First-principles data

| formula | symmetry | method | result |
|---|---|---|---|
| LaMg₂Ga₆ | #71 | DFT (r2SCAN) | reflectivity (450 nm) 60 %; reflectivity (550 nm) 63 %; reflectivity (633 nm) 62 %; reflectivity (650 nm) 62 % |
| CaPd5Au7 | Imm2 | DFT (r2SCAN) | partial DOS of Ca 3d states at EF per eV and Ca atom 0.12; partial DOS of Pd 4d states at EF per eV and Pd atom 0.57; partial DOS of Au 5d states at EF per eV and Au atom 0.11 |
| Sr₂CaCu₄O₈ | #65 | DFT (r2SCAN) | cell volume per atom 12.6 Å³/atom |
| Ba₂Ta₂S₇ | #12 | r2SCAN+rVV10 | calculated band gap Eg 2.17 eV |